When the band of the antisymmetric N-C stretch of CH3 bonded to N (mixed with the rock of CH3 bonded to N; the higher in wavenumber of 2 such; one mode per cell) at the reacting site before the step SiMe3* → SiMe2* + Me* (earlier: SiMe3(NMe2) dissociates at its bond to NMe2) on clean (111) surface of iridium (1.0 nm² per periodic cell) is calculated with r²SCAN+rVV10 (remark: not checked against measurements), the infrared intensity (per cell, field normal to the surface) is 0.0 km/mol. When the band of the symmetric C-H stretch of CH3 bonded to C (one mode per cell) at the reacting site after the step O-MoCl4* + AlEt3 → O-MoEtCl3* + AlEt2Cl (earlier: MoCl5 binds at O-H and loses Cl as HCl) on Q³ α-cristobalite SiO2(101) surface (4.9 SiOH nm⁻²) (1.6 nm² per periodic cell) is calculated with rev-vdW-DF2 (remark: not checked against measurements; the product may have lower forms), the infrared intensity (per cell, field normal to the surface) is 0.1 km/mol. We ran PBEsol on the band of the antisymmetric deformation of CH3 bonded to Si and W (mixed with the umbrella of CH3 bonded to N; the higher in wavenumber of 2 such; 2 modes per cell) at the reacting site after the step SiMe3(NMe2) → SiMe3* + NMe2* on bare W(110) (1.1 nm² cell) (remark: not checked against measurements; the product may have lower forms) and found that its infrared intensity (per cell, field normal to the surface) is 4.4 km/mol. We ran PBEsol on the band of the bend of CH bonded to two C and Mo (mixed with the bend of CH bonded to two C and two Mo; C-C stretch of CH bonded to two C and Mo; the 4th highest in wavenumber of 6 such; one mode per cell) at the reacting site after the step aniline → NHPh* + H* (aniline dissociates at a bond to H) on bare Mo(110) (1.1 nm² cell) (remark: not checked against measurements; the product may have lower forms) and found that its infrared intensity (per cell, field normal to the surface) is 0.3 km/mol. We ran rev-vdW-DF2 on the band of the O-H stretch of OH bonded to two Hf (2 modes per cell) at the reacting site after the step O-H* + O-HfCl3* → (O)2HfCl2* + HCl (earlier: HfCl4 binds at O-H and loses Cl as HCl) on amorphous HfO2 with 6.7 OH/nm² (1.2 nm² per periodic cell) (remark: not checked against measurements; one small patch, and a learned potential made the glass; the product may have lower forms) and found that its infrared intensity (per cell, field normal to the surface) is 32 km/mol. When the band of the rock of CH3 bonded to C (mixed with the rock of CH2 bonded to C and Ru; the lower in wavenumber of 2 such; 2 modes per cell) at the reacting site after the step Ru(dmbd)(CO)3 → Ru(dmbd)(CO)2* + CO (dmbd = 2,3-dimethylbutadiene) on β-phase Si3N4 (0001) surface with areal densities of 6.0 NH2/nm² and 6.0 NH/nm² (1.5 nm² per periodic cell) is calculated with rev-vdW-DF2 (remark: not checked against measurements; the product may have lower forms), the infrared intensity (per cell, field normal to the surface) is 0.7 km/mol. When the band of the umbrella of CH3 bonded to Ga (mixed with the umbrella of CH3 bonded to two Zn; one mode per cell) at the reacting site after the step AlMe2* → AlMe* + Me* (earlier: AlMe3 monomer dissociates at its bond to Me) on adsorbate-free amorphous InGaZnO4 (1.2 nm² per periodic cell) is calculated with PBEsol (remark: not checked against measurements; one small patch, and a learned potential made the glass; the product may have lower forms; rough, from few k-points), the infrared intensity (per cell, summed over both in-plane directions) is 0.9 km/mol. We ran PBEsol on the band of the umbrella of CH3 bonded to N (6 modes per cell) at the reacting site after the step O-H* + Hf(NMe2)4 → O-Hf(NMe2)3* + HNMe2 on OH/H-terminated AlN(10-10) (one OH on each surface Al, one H on each surface N) (0.9 nm² per periodic cell) (remark: not checked against measurements; the product may have lower forms) and found that its infrared intensity (per cell, field normal to the surface) is 1.6 km/mol. We ran rev-vdW-DF2 on the band of the symmetric C-H stretch of CH3 bonded to N (2 modes per cell) at the reacting site after the step Si-H* + Mo(NtBu)2(NMe2)2 → Si-Mo(NtBu)2(NMe2)* + HNMe2 on H-saturated Si(100)-2×1 (two H per dimer, one on each Si) (1.2 nm² per periodic cell) (remark: not checked against measurements; the product may have lower forms) and found that its infrared intensity (per cell, field normal to the surface) is 33 km/mol. When the band of the bend of CH bonded to two C (mixed with the bend of CH bonded to two C and Hf; the 7th highest in wavenumber of 7 such; one mode per cell) at the reacting site after the step O-H* + Hf(MeCp)2Me(OMe) → O-Hf(MeCp)2(OMe)* + CH4 on hydroxylated α-Al2O3(0001) with a bridging OH density of 15.3 nm⁻² (1.4 nm² per periodic cell) is calculated with PBEsol (remark: not checked against measurements; the product may have lower forms), the infrared intensity (per cell, field normal to the surface) is 5.4 km/mol. We ran PBEsol on the band of the skeletal bend at N bonded to two C and two Ru (mixed with the rock of CH3 bonded to N; symmetric Ru-N stretch of N bonded to two C and two Ru; the highest in wavenumber of 3 such; one mode per cell) at the reacting site after the step Ti(NMe2)4 → Ti(NMe2)3* + NMe2* on O/Ru(0001) at θ = 1/4 ML, hcp hollow sites, (2×2) (1.0 nm² per periodic cell) (remark: not checked against measurements; the product may have lower forms) and found that its infrared intensity (per cell, field normal to the surface) is 0.1 km/mol. We ran rev-vdW-DF2 on the band of the skeletal bend at N bonded to two C and Hf (mixed with the antisymmetric Hf-N stretch of N bonded to two C and Hf; rock of CH3 bonded to N; one mode per cell) at the reacting site after the step O-H* + Hf(NMe2)4 → O-Hf(NMe2)3* + HNMe2 on hydroxylated MgO(111) surface (13.1 bridging OH/nm²) (0.9 nm² per periodic cell) (remark: not checked against measurements; the product may have lower forms) and found that its infrared intensity (per cell, field normal to the surface) is 12 km/mol. When the band of the antisymmetric deformation of CH3 bonded to N (mixed with the umbrella of CH3 bonded to N; 12 modes per cell) at the reacting site after the step O-H* + Hf(NMe2)4 → O-Hf(NMe2)3* + HNMe2 on 4H-SiC(0001), with one OH on each top Si atom (1.0 nm² cell) is calculated with r²SCAN+rVV10 (remark: not checked against measurements; an idealized termination; the product may have lower forms), the infrared intensity (per cell, field normal to the surface) is 16 km/mol.